When KCo$_{2}$CrCl$_{8}$ [R$\bar{3}$] is calculated with r²SCAN+U+rVV10, the net spin moment is 0.25 μ_B/atom.
When CaLa2As3 [P-3m1] is calculated with r²SCAN+rVV10, the occupied As 4p band centre relative to E$_{F}$ is -1.06 eV.
We ran r²SCAN on Y$_{2}$Cu$_{4}$InGe$_{3}$ [P$\bar{4}$m2] and found that its DOS at E$_{F}$ is 0.29 per eV per atom.
We ran r²SCAN on BaCaMg$_{6}$ [Amm2] and found that its absolute value of eQV_zz/h at the calcium nucleus is 1.14 MHz and its highest-frequency Ca NQR line is 0.242 MHz.
When ScRh$_{4}$Si$_{2}$ [Pnma] is calculated with r²SCAN, the Bader partial charge averaged over Sc sites is 1.67 e, the Bader partial charge averaged over Rh sites is -0.84 e and the Bader partial charge averaged over Si sites is 0.85 e.
We ran r²SCAN on Ba2CaBiO5 [Cmc21] and found that its wavelength at the reflectance minimum is 650 nm and its R$_{min}$ at the reflectivity dip is 10 %.
When NbBO$_{4}$ [I4$_{1}$/amd] is calculated with r²SCAN, the absolute value of eQV_zz/h at the boron nucleus is 0.070 MHz, the highest-frequency B NQR line is 0.035 MHz, the electric field gradient V$_{zz}$ at O is -6.40 ×10²¹ V/m², the O quadrupolar asymmetry parameter η$_{Q}$ is 0.89, the absolute value of eQV_zz/h at the oxygen nucleus is 3.96 MHz and the highest-frequency O NQR line is 1.07 MHz.
When IrPtIn$_{2}$ [P4/mmm] is calculated with r²SCAN, the ρ × λ (worst axis) is 16.3 ×10⁻¹⁶ Ω m².
When SrCd$_{2}$UO$_{6}$ [R3] is calculated with r²SCAN shifted to the HSE06 gap, the ordinary refractive index at 589 nm is 2.07 and the refractive index along the c axis at 589 nm is 2.03.
When Ca$_{2}$YAgTe$_{4}$ [P2/m] is calculated with r²SCAN+rVV10 shifted to the HSE06 gap, the theoretical offset of the absorption onset above the band gap is 1.12 eV, the threshold energy for direct absorption of 10 per micrometer is 2.77 eV, the absorption coefficient at 589 nm from direct transitions is 0.58 per μm and the photovoltaic efficiency limit of a 0.5 μm film from direct optical transitions is 11.3 %.
When V$_{3}$W$_{4}$Cr [P4/mmm] is calculated with r²SCAN, the Bader partial charge averaged over V sites is 0.74 e, the Bader partial charge averaged over W sites is -0.62 e and the Bader partial charge averaged over Cr sites is 0.23 e.
We ran r²SCAN+rVV10 on Ca₃AlBi₃ [Cmce] and found that its E$_{f}$ is -0.81 eV/atom.